Computed values

When gaseous SnH3Et (name: ethyltrihydridotin) is calculated with ωB97M-V//ωB97X-D3(BJ), the C(2p) character of the hole left by vertical ionisation is 52 %, the H(1s) character of the hole left by vertical ionisation is 22 %, the Sn(5p) character of the hole left by vertical ionisation is 22 % and the r_rms (ionized orbital, vertical ionization) is 1.9 Å.
When an O atom (bonded to 1 In, 1 Ga and 1 Zn; 3.10 Å from the defect) at interstitial H (charge -1; as H on metal; nearest metals In at 1.8 Å, In at 1.9 Å, Ga at 3.1 Å, Ga at 3.2 Å and Zn at 3.4 Å) in InGaZnO₄ in the amorphous phase is calculated with DFT (r2SCAN) (remark: not checked against measurements; a learned potential made the glass; usually not the lowest form at this charge; includes a lasting rearrangement of the glass; without the cell's charged background, about 0.2 eV higher per unit of positive charge; with the core hole its sign may differ), the initial-state O 1s core-level binding energy shift relative to the O average in the defect-free film is -0.09 eV and the change in the atom's initial-state O 1s binding energy on introducing the defect is 0.02 eV.
We ran r²SCAN+rVV10 on rescaled rev-vdW-DF2 geometries on Ti in place of one Ru atom 4.2 Å below the Ru/Si-terminated CsCl-type RuSi(110) surface (remark: the same calculation in rev-vdW-DF2 missed its lab check on pure metals) and found that its E_f(Ti_Ru) with respect to solid Ti and Ru is 1.24 eV.
When the gas-phase reaction Hf(NEtMe)4 + HF → HfF(NEtMe)3 + HNEtMe is calculated with transition-state theory on PBE0-D3(BJ) (remark: not checked against measurements; the reactants first form a complex; a lower saddle may have been missed; the barrier from the reactants' complex may be much higher), the log10 of the reaction frequency per molecule (s⁻¹) in 100 Pa of co-reactant at 300 °C is 6.6 and the log10 of the reaction frequency per molecule (s⁻¹) in 100 Pa of co-reactant at 400 °C is 5.9.
When HCOOH* on Ru(0001) is calculated with optB88-vdW//rev-vdW-DF2 (remark: the same calculation in rev-vdW-DF2 missed its lab check), the adsorption energy ΔE_ads (exothermic negative) is -0.86 eV and the energy of formation from H₂O(g), CH₄(g) and H₂(g) is 1.04 eV.
We ran HSE06-D3//r²SCAN+rVV10 on (2,4-dimethylpentadienyl)(ethylcyclopentadienyl)ruthenium adsorbed on hydroxylated monoclinic HfO2(-111), with 2.3 terminal OH and 2.3 bridging OH per nm² (molecularly adsorbed at 0.76 per nm²) (remark: not checked against measurements) and found that its adsorbate binding energy E_b (more negative = stronger binding) is -1.39 eV.
When MeOH adsorbed on β-Si3N4(0001) with 6.0 F and 6.0 NH per nm² (molecularly adsorbed at 0.67 per nm²) is calculated with r²SCAN+rVV10 (remark: not checked against measurements), the adsorbate binding energy E_b (more negative = stronger binding) is -0.53 eV.
We ran RPBE on r²SCAN geometries on vacancy-mediated migration of Ru in TiN (titanium mononitride) (Fm-3m) (occupying the Ti lattice site, associated with a missing Ti atom) (remark: not checked against measurements) and found that its binding energy of the solute–vacancy pair (positive values mean binding) is 0.29 eV.
We ran RPBE on the Σ3 (552)/(112)[1-10] asymmetric tilt grain boundary in fcc Rh (remark: the same calculation in r2SCAN missed its lab check) and found that its γ_GB is 0.549 J/m².
We ran HSE06-D3(BJ)//r²SCAN+rVV10 on the etch step CF4(g) → CF3 (on 1 O) + F (on 2 In) (CF4 breaking its C-F bond) on bare bixbyite In₂O₃(111) slab (A_cell = 1.78 nm²) and found that its calculated HOMO–LUMO gap of the thin slab before the step, including surface states is 2.35 eV, its pre-reaction highest occupied energy level of the slab with respect to vacuum is -7.22 eV, its slab LUMO energy vs. vacuum before the reaction step is -4.87 eV, its calculated E_g of the thin slab at the TS, surface states included is 2.38 eV and its calculated thin-slab energy gap with the products still on the surface, taking surface states into account is 2.38 eV.
When a Si atom (bonded to 4 Si at 2.36 Å; 8.6 Å into the Si from the interface) in a stack of nitrided SiO₂ layer on (110)-oriented Si is calculated with HSE06 ΔSCF (remark: atoms' shifts narrowly missed their lab check; one small model of the interface; the frozen core made Si's shifts 12% too large in test molecules), the Si 2p core-level shift with respect to the mean binding energy in the silicon interior is 0.01 eV.
When the reaction Si-CH3 + H2 → Si-H + CH4 of one molecule with one Si-CH3 bond in hydrogenated amorphous silicon carbide (SiC:H) with 42% H (modelled as Si40C44H60) (at one 1.89 Å bond picked for a low transition state, with the attacked Si bonded to 3 C and 1 Si, and the leaving C to 3 H and 1 Si at angles of 107°, 107° and 119° to the bond) is calculated with PBE0-D3(BJ) on r²SCAN+rVV10 geometries (remark: not checked against measurements; the glass is a bond-switching model), the initial-state energy (molecule next to the bond) referenced to the free gas and the bare glass is 0.24 eV.
When the aqueous cleavage of the Si-O bond of Si(CH3)3-OH (a cluster model of a low-k organosilicate) by HF2⁻ (3 further explicit waters, etchant at 1 mol/L, direct path with no adduct) is calculated with ωB97M-V/SMD//B3LYP-D4 (remark: this method missed its lab check), the Gibbs energy of activation at 25 °C taken as the largest increase from the reactants or any preceding minimum is 77.4 kJ mol⁻¹, the log₁₀(k_TST/s⁻¹) per bond (25 °C, [etchant] = 1 M) is -0.8 and the log10 of the bimolecular Eyring rate constant per bond (L mol⁻¹ s⁻¹, 25 °C, dilute limit) is -0.8.
When CH₃ adlayer on the Al/Rh-terminated RhAl(110) surface (slab cell with a surface area of 1.01 nm²) is calculated with r²SCAN+rVV10//rev-vdW-DF2 (remark: not checked against measurements), the average adsorption energy per adsorbate at a coverage of 9.9 nm⁻² (negative if bound) is -1.52 eV and the average adsorption energy per adsorbate at a coverage of 10.9 nm⁻² (negative if bound) is -1.35 eV.
We ran B2GP-PLYP-D3(BJ)//ωB97X-D3(BJ) on the gas-phase dissociative electron attachment e⁻ + HfEtCl → HfCl + C2H5⁻ (remark: not checked against measurements; the spin-orbit correction may lower a closed shell slightly too much; spin-contaminated) and found that its thermochemical onset at 0 K is 3.29 eV.
When the gas-phase reaction CH3NH2 → CH2NH + H2 is calculated with ωB97M-V//PBE0-D3(BJ) (remark: not checked against measurements), the ΔH_rxn at 298 K is 115.7 kJ mol⁻¹.
When gaseous IrCp(CO)(py) (name: carbonyl(cyclopentadienyl)(pyridine)iridium) is calculated with ωB97M-V//ωB97X-D3(BJ), the cation relaxation energy (E_relaxed − E_neutral geometry) is -0.20 eV and the anion relaxation energy (E_relaxed − E_neutral geometry) is -0.18 eV.
When the reaction cyclo[CCHCHCHCH]* → cyclo[CCCHCHCH]* + H* on Si-terminated CoSi2(111) is calculated with harmonic transition-state theory on RPBE//rev-vdW-DF2, the decadic logarithm of the forward rate coefficient in s⁻¹ at 200 °C is 3.7, the decadic logarithm of the forward rate coefficient in s⁻¹ at 300 °C is 5.3, the decadic logarithm of the forward rate coefficient in s⁻¹ at 400 °C is 6.4 and the 300 °C reverse rate constant per site at unit coverages, log10(k/s⁻¹) is 6.5.
We ran PBEsol ΔSCF on HSE06 geometries on the mean line of the regular O atoms inside the amorphous SiO2 on the channel's lower face in a stack of HfO₂/SiO₂/Si(001) stack with Al doping in the dielectric (remark: one small model of the interface; includes this model's interface dipole) and found that its B.E. of the O 1s photoelectron line w.r.t. E_v of Si, after calibration to one measured line is 532.49 eV.
We ran DFT (PBEsol) on perovskite SrTiO3 with 1 La for Sr and 1 Al for Ti in 4 formula units (lowest arrangement found, (111) film at -2% biaxial strain, space group P1, pseudocubic axes a ≤ b ≤ c) (remark: the same calculation in r2SCAN+rVV10 missed its lab check; for one orientation of the dopants; the cell is polar, so this may be a frozen ferroelectric's response; r2SCAN+rVV10 missed a lab check of how strain shifts anatase's soft mode; omits the quantum motion that keeps real SrTiO3 non-polar) and found that its soft-mode frequency (E ∥ a) is 161 cm^-1, its soft-mode wavenumber along b is 107 cm^-1, its soft TO mode frequency for E ∥ c is 182 cm^-1, its soft-mode fraction of the ionic dielectric constant along a is 0.13, its fraction of the b-axis ionic permittivity due to the soft mode is 0.31 and its Δε_soft/ε_ion along c is 0.43.
When a lone Ru adatom on otherwise adsorbate-free α-Al₂O₃(0001) (prior to any reaction with the substrate) is calculated with r²SCAN+rVV10 (remark: this method missed its lab check), the binding energy relative to the free atom (positive = bound) is 1.84 eV.
We ran DFT (r2SCAN) on S_O at the (11-20) prismatic stacking fault in ZnO (zinc(II) oxide) (P6₃mc) (displacement vector 1/2[1-101], charge state 0) and found that its QTAIM charge of S in the site adjacent to the fault plane is -1.03 e, its nearest-neighbour distance of S at the site closest to the fault plane is 2.237 Å, its Bader charge on S in the bulk-like region far from the fault is -1.00 e, its shortest interatomic distance to S at a site far from the fault is 2.243 Å and its relaxation volume at a bulk-like site far from the fault plane is 11.9 Å^3.
When the gas-phase dissociation MoCpH(CO)2 → MoCpH(CO) + CO is calculated with ωB97M-V//ωB97X-D3(BJ) (remark: not checked against measurements; a ground state's spin is unsure), the bond cleavage energy at 0 K is 1.91 eV.
We ran DFT (r2SCAN) on Sb solute at the Σ5(310)[001] STGB in fcc Cu (substitutional at the most compressed Cu site, one solute per 0.81 nm²) (remark: this method missed its lab check) and found that its energy of the segregated solute minus that of the solute on a substitutional site in bulk Cu is -0.51 eV.